DFT results

| Formula | Symmetry | System | Theory | Remark | Result |
|---|---|---|---|---|---|
| Ta2MoO6 | No. 162 | - | r2SCAN+U | - | shear modulus 93 GPa; elastic modulus 241 GPa |
| Mg6TiO8 | No. 12 | (112) face | r²SCAN | - | γ_surf 1.0 J/m2 |
| Ba2ZnO2F2 | No. 64 | - | r²SCAN | - | bulk elastic modulus 66 GPa |
| Cs2Zr4O9 | No. 166 | - | r2SCAN+rVV10 | - | computed lowest direct bandgap 3.59 eV |
| Pd2Cu10AgAu11 | No. 123 | (001) face | RPBE | on the AgAu3 side of (001), next to Ag and Au | activation barrier E_a for dissociating gaseous O2 on the surface, calculated with the RPBE functional 1.49 eV; transition-state energy E_TS for dissociative adsorption of O2 with the RPBE functional 1.49 eV; DFT-RPBE energy of side-by-side O2 dissociation products 1.35 eV |
| Ca5ZnFe6Te6O36 | No. 143 | - | r2SCAN+U | the magnetic order is undecided | largest atom-resolved magnetic moment 3.38 μB; saturation magnetic polarisation J_s 0.42 T; min(E_non-FM) − E_FM 0.0 meV per magnetic atom |
| Zr2W3Re | No. 166 | (0001) face | LDA | - | γ_surf 3.4 J/m2 |
| Cs2K2Ni3F10 | No. 139 | - | r2SCAN+rVV10 | - | ⟨γ⟩_Wulff 0.36 J/m2; area fraction of the dominant facet family in the Wulff shape 62 %; flatness of the equilibrium crystal habit 3.11; elongation of the equilibrium crystal shape 1; sphericity of the equilibrium crystal shape 0.72; energy of formation for a particle 5 nanometres in size -2.644 eV atom⁻¹ |
| CsY3Sb2Te2 | R-3m | - | r2SCAN+rVV10 | - | ⟨γ⟩_Wulff 0.51 J/m2; flatness of the equilibrium crystal habit 1.27; elongation of the equilibrium crystal shape 1; sphericity of the equilibrium crystal shape 0.84; energy of formation for a particle 5 nanometres in size -1.375 eV atom⁻¹ |
| Nb3Mo3TlIn2B6 | No. 71 | - | r2SCAN+rVV10 | - | ⟨γ⟩_Wulff 0.68 J/m2; area fraction of the dominant facet family in the Wulff shape 80 %; flatness of the equilibrium crystal habit 7.41; elongation of the equilibrium crystal shape 1.15; sphericity of the equilibrium crystal shape 0.50; energy of formation for a particle 5 nanometres in size -0.387 eV atom⁻¹ |
| V3Re4Al | No. 139 | (100) face | r²SCAN | - | γ_surf 3.2 J/m2 |
| Al3SbO7 | No. 2 | - | r²SCAN | - | density 4.97 g cm⁻³; cohesive energy per atom 5.74 eV atom⁻¹ |